First-principles data

## CoFe<sub>9</sub>MnPt in I4/mmm, I4/mmm ordered phase, 0% dissimilar pairs
GGA-PBEsol results
magnetic moment: 2.08 μB/atom

## CuMnSn in Pnma
PET-OMat-S (machine-learned potential) results
formation energy from the elements: 0.13 eV atom⁻¹

## NbS<sub>6</sub>TiV in R3
rev-vdW-DF2 results
atomic volume: 18.2 Å3/atom

## C<sub>2</sub>HfW<sub>2</sub> in R-3m
GGA-PBEsol results
formation energy from the elements: -0.45 eV atom⁻¹

## Ba<sub>2</sub>O<sub>9</sub>SrTi<sub>3</sub> in Cm, shear strain of +4.5% between the [001] and [100] directions
GGA-PBEsol results
electron effective mass m*: 0.80 mₑ

## TiFeN in P4/nmm
r²SCAN results
polycrystalline shear wave velocity: 4.777 km s⁻¹
Debye characteristic temperature from elastic data: 718.4 K

## NbW<sub>8</sub> in I4/mmm
GFN1-xTB (tight binding) results
remark: without LO-TO splitting
highest-frequency Γ mode without LO–TO splitting: 239 1/cm

## D022 VAl3 in I4/mmm, +2.4% shear strain between [100] and [001]
r2SCAN-L results
calculated energy band gap: 0.00 eV